First-principles data

compound  system  functional  remark  Ez in the film (+z along the out-of-plane polarization) [MV/cm]
short-circuited Mo(110)/Hf₀.₅Zr₀.₅O₂(001)/Mo(110) capacitor with a polar Pca2_1 film  8 cation planes thick, ordered alloy, bcc Mo strained to fit the film, abrupt single-domain model, polarization counted from cubic fluorite, with 1/2 O removed for each outermost cation at its top interface, polarized away from the top interface  PBEsol on r2SCAN+rVV10 geometries  not checked against measurements  -0.2
short-circuited Ru(0001)/Hf₀.₅Zr₀.₅O₂(111)/Ru(0001) capacitor with a polar Pca2_1 film  6 cation planes thick, ordered alloy, hcp Ru strained to fit the film, abrupt single-domain model, polarization counted from cubic fluorite, with 1 O removed for each outermost cation at its top interface, polarized away from the top interface  PBEsol on r2SCAN+rVV10 geometries  not checked against measurements  2.5
wurtzite Al₀.₆₇Sc₀.₃₃N(0001) thin-film capacitor with its top and bottom Al(111) electrodes shorted together  8 cation planes thick, ordered alloy with zigzag chains of the rarer cation, fcc Al strained to fit the film, abrupt single-domain model, with 1/3 N added for each outermost cation at its top interface, polarized toward the top interface  r2SCAN+rVV10  not checked against measurements; an electrode reconstructed  0.0